Simulation summary

regular Si-O bond near the interface of orthorhombic Hf0.5Zr0.5O2(100) on amorphous SiO2, 0.6 Å into the amorphous SiO2 from interface 1, total charge 0, reaction: among the atoms of Si-O + H2O, a step that breaks Hf-O, Hf-O and O-H and forms Hf-O and O-H by RPBE (remark: one path at one site in one model; not checked against measurements) -> ΔE = E_final − E_initial 1.55 eV
hydroxylated (0001) surface of α-Al2O3 with a bridging OH density of 15.3 nm⁻², surface Al atom (bonded to 6 O; 1.2 Å below the surface's top heavy atom; one of 7 alike) by r2SCAN on r2SCAN+rVV10 geometries -> ground-state Bader charge of Al 2.52 e, Bader atomic charge q(Al) in the core-hole final state, hole charge counted 2.98 e
cyclo[C(CCH2)CHCH(O)CHCHCH]_ads → cyclo[C(CCH)CHCH(O)CHCHCH]_ads + H_ads at the molybdenum (111) surface by harmonic transition-state theory on rev-vdW-DF2 (remark: this method missed its lab check on barriers) -> log10 kf(200 °C) in s⁻¹ 10.7, log10 kf(300 °C) in s⁻¹ 11.2, log10 kf(400 °C) in s⁻¹ 11.5, log10 of the backward rate constant in site⁻¹ s⁻¹ at 300 °C and unit coverages 6.5
gas-phase reaction Ru(acac)2(cod) + H2 → RuH(acac)(cod) + Hacac, acac: acetylacetonato, cod: 1,5-cyclooctadiene by ωB97M-V -> absolute wavenumber of the transition state's imaginary normal mode 518 cm^-1, internuclear distance of the partially broken H-H bond in the activated complex 0.907 angstrom, length of the Ru-O bond being cleaved at the first-order saddle point 3.252 angstrom, forming O-H bond length in the transition state 1.458 angstrom, forming Ru-H bond length in the transition state 1.670 angstrom
the reaction SiCl2N(CH3)2* → SiClN(CH3)2* + Cl* on Si-terminated IrSi(011) (axes b < a < c) by harmonic transition-state theory on r2SCAN+rVV10//rev-vdW-DF2 (remark: the same calculation in rev-vdW-DF2 missed its lab check on barriers) -> log10 kf(200 °C) in s⁻¹ 9.5, log10 kf(300 °C) in s⁻¹ 10.1, log10 kf(400 °C) in s⁻¹ 10.5, log10 of the backward rate constant in site⁻¹ s⁻¹ at 300 °C and unit coverages 4.9
outward diffusion of N at the Si-terminated MnP-type RhSi(011) surface, axes b < a < c, 1.3 N atoms/nm², from its most stable site 2.15 to 4.3 Å deep to that up to 2.15 Å deep by BEEF-vdW + harmonic transition-state theory on rescaled rev-vdW-DF2 geometries and vibrations (remark: not checked against measurements; a whole plane shifted sideways, so it may depend on the slab's size) -> log10 of the rate coefficient in 1/s at 200 °C 2.5, log10 of the rate coefficient in 1/s at 300 °C 4.4, log10 of the rate coefficient in 1/s at 400 °C 5.7
4H-carborundum, Ga on the C site, 4H, hexagonal C site, charge state -1 by r2SCAN -> on-site force constant of Ga along the softest direction 25.0 eV/Å², Ga self-force constant in the principal direction of intermediate stiffness 26.5 eV/Å², Ga self-force constant along the stiffest principal axis 26.5 eV/Å²
polar orthorhombic Hf0.5Zr0.5O2 containing Si on 3.12% of cation sites and uncompensated V_O on 1.56% of O sites, unstressed, a single quasi-random Zr16Hf15SiO63 supercell, uniform P reversal in which polar and spacer layers trade places by HSE06 on r2SCAN+rVV10 geometries (remark: not checked against measurements; the band's highest image may be no saddle; may be too low, as this method's own top may lie elsewhere) -> energy barrier for polarization reversal 53.1 meV per formula unit